When the P_O defect (site 3 of 4) in Be2La2O5 (beryllium lanthanum oxide) [#15] (substituted fraction x = 1/20) is calculated with r2SCAN, the total spin magnetic moment of the cell is 1 μ_B and the highest spin magnetic moment among all atomic sites is 0.347 μ_B. When the Nb_Hf defect (site 1 of 3) in Hf3VS8 (hafnium vanadium sulfide) [#10] (substituted fraction x = 1/6) is calculated with HSE03, the total spin magnetic moment of the cell is 3 μ_B and the highest spin magnetic moment among all atomic sites is 1.219 μ_B. When the Zr_Ti defect (site 1 of 2) in Cu2Ti3O8 (copper titanium oxide) [#12] (substituted fraction x = 1/6) is calculated with r2SCAN (remark: not the ground state), the total spin magnetic moment of the cell is 4 μ_B and the highest spin magnetic moment among all atomic sites is 0.679 μ_B. We ran PBEsol on Bi substituting for Cd in CdAs2 [I4122] (1 in 8) (remark: doubtful) and found that its total spin magnetic moment of the cell is 0.459 μ_B and its highest spin magnetic moment among all atomic sites is 0.080 μ_B. When the Sc_Ba defect (12-fold site) in Ba3SrNb2O9 (barium strontium niobium oxide) [#164] (substituted fraction x = 1/9) is calculated with WC (remark: doubtful: the moment doesn't fit the electron count, so bands are partly filled on this k-mesh), the total spin magnetic moment of the cell is 0.726 μ_B and the highest spin magnetic moment among all atomic sites is 0.078 μ_B. When the In_Ir defect in Ir-Co-Al compound IrCo2Al3 [#123] (substituted fraction x = 1/4) is calculated with BEEF-vdW (remark: doubtful), the total spin magnetic moment of the cell is 3.429 μ_B. We ran B1WC on Hf substituting for Ta (site 2 of 2) in BiTaO4 [P-1] (1 in 4) (remark: doubtful) and found that its total spin magnetic moment of the cell is 0.500 μ_B and its highest spin magnetic moment among all atomic sites is 0.105 μ_B. When Te substituting for Ga in wurtzite GaP [P63mc] (1 in 18) is calculated with r2SCAN+D3(BJ) (remark: doubtful: the moment doesn't fit the electron count, so bands are partly filled on this k-mesh), the total spin magnetic moment of the cell is 0.740 μ_B and the highest spin magnetic moment among all atomic sites is 0.114 μ_B. We ran LDA+U on the Ni_Ga defect in Ga2Al5P7 (gallium aluminum phosphide) [#44] (substituted fraction x = 1/4) (remark: doubtful: the moment doesn't fit the electron count, so bands are partly filled on this k-mesh) and found that its total spin magnetic moment of the cell is 1.666 μ_B and its highest spin magnetic moment among all atomic sites is 1.021 μ_B. When the V_P^0 defect (site 5 of 6) in As2Ga3In5P6 [#6] (32 atoms per supercell) is calculated with HSE06 (remark: doubtful: the run may have ended in a false, metastable or unconverged electronic or spin state), the total spin magnetic moment of the cell is 0.000 μ_B and the highest spin magnetic moment among all atomic sites is 0.000 μ_B. We ran r2SCAN+rVV10 on W substituting for Hg in zinc-blende HgSe [F-43m] (1 in 16) (remark: doubtful: the moment doesn't fit the electron count, so bands are partly filled on this k-mesh) and found that its total spin magnetic moment of the cell is 1.407 μ_B and its highest spin magnetic moment among all atomic sites is 0.885 μ_B. When the Pt_Zn defect in sphalerite zinc telluride (substituted fraction x = 1/16) is calculated with r2SCAN (remark: doubtful), the total spin magnetic moment of the cell is 1.94 μ_B and the highest spin magnetic moment among all atomic sites is 0.624 μ_B. We ran r2SCAN+rVV10 on a neutral Mg vacancy (5-fold site) in Mg3MnN3 [Cmcm] (28-atom cell) and found that its total spin magnetic moment of the cell is 2 μ_B and its highest spin magnetic moment among all atomic sites is 1.780 μ_B. When Ba6Ni2O7Si [#1] (middle pair) is calculated with PBEsol, the total spin magnetic moment of the cell is 6 μ_B and the highest spin magnetic moment among all atomic sites is 1.234 μ_B. We ran PBEsol on the Al_Ni^0 defect (site 2 of 5) in Ni-Ga-Al compound Ni14GaAl [#123] (32 atoms per supercell) (remark: doubtful) and found that its total spin magnetic moment of the cell is 9.58 μ_B. When the O_i^0 defect in Cr2TiO4 (chromium titanium oxide) [#70] (28 atoms per supercell) is calculated with r2SCAN, the total spin magnetic moment of the cell is 0.000 μ_B and the highest spin magnetic moment among all atomic sites is 3.089 μ_B. When the V_Ge^0 defect (site 1 of 3) in Ge3N8Si3 [#9] (28 atoms per supercell) is calculated with LDA, the total spin magnetic moment of the cell is 2.005 μ_B and the highest spin magnetic moment among all atomic sites is 0.573 μ_B. We ran AM05+U on a neutral vanadium antisite on the Ac site in AcZn2VN4 (actinium zinc vanadium nitride) [#121] (32 atoms per supercell) and found that its total spin magnetic moment of the cell is 1.999 μ_B and its highest spin magnetic moment among all atomic sites is 1.818 μ_B. We ran N12 on the V_Ba^0 defect in BaSrSi (barium strontium silicide) [#216] (24 atoms per supercell) (remark: doubtful) and found that its total spin magnetic moment of the cell is 1.998 μ_B. We ran PBEsol on the Al_B defect in Sc2VIr5B2 (scandium vanadium iridium boride) [#127] (substituted fraction x = 1/8) (remark: doubtful) and found that its total spin magnetic moment of the cell is 0.000 μ_B. When the Na_Sr defect in O6PdSr2Te [#12] (substituted fraction x = 1/6) is calculated with B3LYP (remark: doubtful), the total spin magnetic moment of the cell is 0.500 μ_B and the highest spin magnetic moment among all atomic sites is 0.100 μ_B. When the Sb_Ni defect in Ni2Mn3O8 (nickel manganese oxide) [#12] (substituted fraction x = 1/8) is calculated with PBEsol (remark: doubtful: the moment doesn't fit the electron count, so bands are partly filled on this k-mesh), the total spin magnetic moment of the cell is 21.53 μ_B and the highest spin magnetic moment among all atomic sites is 2.397 μ_B. When Ir substituting for Nb in InNbO4 [P2/c] (1 in 4) is calculated with r2SCAN, the total spin magnetic moment of the cell is 2 μ_B and the highest spin magnetic moment among all atomic sites is 0.922 μ_B. When Rb substituting for Sr in SrHOI [C2/m] (1 in 8) is calculated with PBEsol (remark: doubtful), the total spin magnetic moment of the cell is 0.286 μ_B and the highest spin magnetic moment among all atomic sites is 0.074 μ_B. We ran LDA on the Ir_Pt defect in Ti-Pt-In-Bi compound Ti2Pt2InBi [#43] (substituted fraction x = 1/8) (remark: doubtful) and found that its total spin magnetic moment of the cell is 0.008 μ_B and its highest spin magnetic moment among all atomic sites is 0.001 μ_B. We ran r2SCAN on the Cu_Mn defect in F2MnSr2Te2 [#115] (substituted fraction x = 1/4) (remark: doubtful: the moment doesn't fit the electron count, so bands are partly filled on this k-mesh) and found that its total spin magnetic moment of the cell is 4.222 μ_B and its highest spin magnetic moment among all atomic sites is 4.392 μ_B. When the As_i^0 defect in Cs2As3 (cesium arsenide) [#69] (30 atoms per supercell) is calculated with Hartree-Fock (remark: doubtful: a hybrid seldom loses a moment, so this one has probably kept a false state from its start), the total spin magnetic moment of the cell is 0.000 μ_B and the highest spin magnetic moment among all atomic sites is 0.003 μ_B. We ran PBEsol on the V_F^0 defect in RuGaF6 (ruthenium gallium fluoride) [#148] (32 atoms per supercell) and found that its total spin magnetic moment of the cell is 5 μ_B and its highest spin magnetic moment among all atomic sites is 1.550 μ_B. When the Mo_Sb defect (site 1 of 3) in SbTe [#164] (substituted fraction x = 1/18) is calculated with vdW-DF2, the total spin magnetic moment of the cell is 2.984 μ_B and the highest spin magnetic moment among all atomic sites is 2.067 μ_B. When the Ti_Mg defect (site 1 of 3) in modified spinel dimagnesium silicate (substituted fraction x = 1/8) is calculated with PBEsol, the total spin magnetic moment of the cell is 1.99 μ_B and the highest spin magnetic moment among all atomic sites is 1.286 μ_B. When a neutral Cu interstitial in Cs3CoCl5 [I4/mcm] (36-atom cell) is calculated with PBEsol, the total spin magnetic moment of the cell is 11 μ_B and the highest spin magnetic moment among all atomic sites is 2.316 μ_B. When the Re_Mn defect in Sr3Mn2O7 (strontium manganese oxide) [#139] (substituted fraction x = 1/8) is calculated with r2SCAN (remark: not the ground state), the total spin magnetic moment of the cell is 22 μ_B and the highest spin magnetic moment among all atomic sites is 2.917 μ_B.